According to r²SCAN on r²SCAN+rVV10 geometries, a C atom (in C2H6Al; bonded to 3 H and Al; C-Al 1.99 Å) of the adsorbed product of the step O-H* + AlMe3 → O-AlMe2* + CH4 on TiN(111) with a mixed O/OH termination (O:OH = 2:1) filling all sites of the next N layer (adsorbed at a surface density of 1.08 × 10¹⁴ per cm²) (remark: an idealized termination; the product may have lower forms) has an initial-state Bader charge of C (no core hole) of -0.73 e.

According to r²SCAN on r²SCAN+rVV10 geometries, a C atom (bonded to H and 2 C, and to Ru of the surface; C-C 1.44 to 1.46 Å, C-surface Ru 2.24 Å) of intact adsorbed Ru(acac)3 on Ru(0001) (clean surface) (adsorbed at a surface density of 0.63 × 10¹⁴ per cm²) (remark: partly dissociated, with a bond stretched by over 18%) has an initial-state Bader charge of C (no core hole) of -0.13 e, a final-state partial charge on C from Bader analysis, including the charge of the core hole of -1.19 e and a gain in QTAIM electron population of the adsorbate due to the core hole (exaggerates the charge transfer) of 0.87.

At the r²SCAN on r²SCAN+rVV10 geometries level, a C atom (in a molecule with no bond to the surface; bonded to H, 2 C and Zr; one of 5 alike) of intact adsorbed ZrCp(NMe2)3 on β-Si$_{3}$N$_{4}$(0001) (6.0 NH$_{2}$/nm², 6.0 NH/nm²) (adsorbed at a surface density of 0.67 × 10¹⁴ per cm²) shows an initial-state Bader charge of C (no core hole) of -0.14 e, a final-state partial charge on C from Bader analysis, including the charge of the core hole of -1.28 e, a gain in QTAIM electron population of the adsorbate due to the core hole (exaggerates the charge transfer) of 0.05 and a range (max − min) of C 1s shifts over like atoms in the initial-state approximation of 0.06 eV.

At the r²SCAN on r²SCAN+rVV10 geometries level, a surface C atom (bonded to C and 3 Si; 0.1 Å above the adsorbate-free surface's top heavy atom) beside adsorbed atomic O on clean (11-20) surface of the 4H polytype of SiC (adsorbed at a surface density of 0.93 × 10¹⁴ per cm²) (remark: a bond of the surface opens) shows an initial-state Bader charge of C (no core hole) of -1.99 e and a final-state partial charge on C from Bader analysis, including the charge of the core hole of -1.99 e.

According to r²SCAN on r²SCAN+rVV10 geometries, a C atom (in a molecule with no bond to the surface; bonded to 3 H and Si; one of 3 alike) of intact adsorbed SiMe3(OH) on α-cristobalite SiO2(101) with 4.9 single silanols per nm² (coverage 0.61 per nm²) has an initial-state Bader charge of C (no core hole) of -0.73 e, a final-state partial charge on C from Bader analysis, including the charge of the core hole of -1.40 e, a gain in QTAIM electron population of the adsorbate due to the core hole (exaggerates the charge transfer) of 0.04 and a range (max − min) of C 1s shifts over like atoms in the initial-state approximation of 0.09 eV.